First-principles data

With r2SCAN+rVV10, we obtain for HfCl4 adsorbed on α-cristobalite SiO2(101) with 4.9 Cl per nm² (1.63 nm² cell) a shortest distance from the molecule's Hf to the surface's Cl of 3.11 Å and a net Bader charge of the adsorbed molecule of -0.01 e.
With PBE0-D3(BJ)//ωB97X-D3(BJ), we obtain for the gas-phase EI fragmentation pathway SeH(NCO) + e⁻ → Se(NCO) + H⁺ + 2e⁻ (remark: not checked against measurements) a thermochemical threshold energy at 0 K of 16.54 eV.
Calculations on a full inhibitor layer of 3-hexyne (bound by hexyne → C6H9* + H*) on clean C54-TiSi2(001) (2.6 molecules per nm² in a 1.57 nm² surface cell) with r2SCAN+rVV10 (remark: this method missed its lab check on layers' densities and losses; the slab has a lower form) yield a mean reaction energy per molecule of -2.38 eV and a reaction energy of putting back the most weakly held molecule of -2.47 eV.
With PBEsol + harmonic transition-state theory on rescaled r2SCAN geometries and vibrations, we obtain for diffusion of interstitial phosphorus in intermetallic IrAl (Pm-3m, cubic) (P_P2 = 1 bar, hypothetical dilute solution with compound formation suppressed) (remark: not checked against measurements; the real crystal is probably full of vacancies, unlike this ideal one; the small cell strains the interstitial, raising its energy; the small cell strains the saddle, raising its energy) a log10 of the permeability in atoms/(m s) (100 °C) of -62.5, a log10 of the permeability in atoms/(m s) (400 °C) of -26.8 and a log10 of the permeability in atoms/(m s) (800 °C) of -10.1.
Calculations on the surface reaction CH2CHC(O)CHCCHC* + O* ⟶ CHCHC(O)CHCCHC* + OH* on the Ru(0001) slab with RPBE//rev-vdW-DF2 yield an activation barrier from the separately adsorbed reactants of 1.64 eV.
With RPBE//r2SCAN+rVV10, we obtain for the reaction LiH* → Li vacancy + LiH(g) at a top Li atom (originally bonded to 5 F) on LiF(100) (periodic surface cell, 1.18 nm² in area) (remark: not checked against measurements) a desorption energy of the etch product of 2.95 eV.
Calculations on the reaction Mo(EtCp)* → Mo(cyclo[C(CH2CH2)CHCHCHCH])* + H* on Mo(110) with RPBE//rev-vdW-DF2 (remark: this method puts whole depositions too far uphill) yield a reaction energy (each species adsorbed separately) of -0.13 eV.
Calculations on polar orthorhombic (Pca21) Hf0.5Zr0.5O2 with Al on 6.25% of the cation sites and W on 3.12% of the cation sites (stress-free, one quasi-random Zr15Hf14Al2WO64 cell, single domain, axis 1 the long one and 3 along the polarization as counted from fluorite) with r2SCAN (remark: not checked against measurements) yield an elastic constant C44 of 79 GPa, an elastic constant C55 of 52 GPa and an elastic constant C66 of 100 GPa.
With HSE06, we obtain for an O vacancy in amorphous InGaZnO4 (cooled at 3 K/ps) (mean over 5 sites with 2 In + 1 Ga + 1 Zn around the O site) (remark: a learned potential made the glass; not checked against measurements) a lowest single-hop barrier (charge +2, the vacancy moves) of 0.54 eV.
With HISS, we obtain for V_N defect in the interface region of Si3N4 on Si(001) (interface 2, depth 0.2 Å into a-Si3N4, 3 silicon neighbors) (remark: one site in one model; the same calculation in HSE06 missed its lab check) a transition level above valence band of Si (0/-1) of 0.98 eV.
With r2SCAN, we obtain for monoclinic (P21/c) Hf0.5Zr0.5O2 with Ti on 3.12% of the cation sites (stress-free, one quasi-random Zr16Hf15TiO64 cell) a mean static permittivity (at fixed strain) of 19.5, a lowest principal static permittivity (at fixed strain) of 15.9, a middle principal static permittivity (at fixed strain) of 20.3 and a highest principal static permittivity (at fixed strain) of 22.3.
Calculations on the lithium interstitial in baddeleyite-type hafnia (total magnetic moment 0 μB for q = +1 and 1 μB for q = 0) with HSE06 (remark: one charge is never the lowest (negative U); from an extrapolated curve; such values missed their lab check) yield a relaxation energy (charge 0, from the geometry of charge +1) of 0.77 eV and a Huang Rhys factor (charge 0, from the geometry of charge +1) of 20.
Calculations on trisilylamine adsorbed on bare Cu(111) (coverage 1.14 per nm², intact) with rev-vdW-DF2 (remark: the same calculation in r2SCAN+rVV10 missed its lab check) yield an adsorption energy (negative if bound) of -0.73 eV.
Calculations on a neutral Ga atom on Si's site in clean Si(001)-2×1, strained by −1.5% in its plane (2.29 nm² cell) with r2SCAN+rVV10 yield a mean length of the Ga atom's bonds to the host (in the top atomic layer) of 2.37 Å, a mean length of the Ga atom's bonds to the host (in the second atomic layer) of 2.40 Å, a mean length of the Ga atom's bonds to the host (in the third atomic layer (between the dimer rows)) of 2.38 Å, a mean length of the Ga atom's bonds to the host (in the third atomic layer (under a dimer row)) of 2.54 Å, a mean length of the Ga atom's bonds to the host (in the sixth atomic layer) of 2.37 Å and a mean length of the Ga atom's bonds to the host (in the ninth atomic layer) of 2.37 Å.
With r2SCAN, we obtain for cleavage fracture on (111) planes in CeO2 (cerium dioxide) (Fm-3m, cubic) (CaF2 prototype, two O-terminated surfaces, initial interplanar distance 1.57 Å at the cleavage plane) a traction (at a rigid opening of 1.05 Å) of 8.34 GPa, a traction (at a rigid opening of 1.4 Å) of 5.00 GPa, a traction (at a rigid opening of 1.9 Å) of 2.28 GPa, a traction (at a rigid opening of 2.6 Å) of 0.71 GPa and a traction (at a rigid opening of 3.6 Å) of 0.12 GPa.
With r2SCAN, we obtain for a Ga atom (bonded to 4 O; to 6 O without the defect; 2.21 Å from the defect) at an O vacancy holding one H (charge -1; as H on metal; the missing O was bonded to 2 In, 1 Ga and 1 Zn; nearest metals In at 2.0 Å, In at 2.2 Å, Ga at 2.2 Å, Zn at 2.3 Å and Ga at 3.5 Å) in amorphous phase of In-Ga-Zn-O with 1:3:2 cation stoichiometry (remark: not checked against measurements; a learned potential made the glass; metals trap two of the electrons, and in HSE06 such forms are almost never as stable as charge +1; without the cell's charged background, about 0.2 eV higher per unit of positive charge; with the core hole its sign may differ) an initial-state Ga 1s binding-energy shift (relative to its element's mean in the defect-free film) of 0.00 eV and an initial-state Ga 1s binding-energy shift (relative to the same atom without the defect) of 0.45 eV.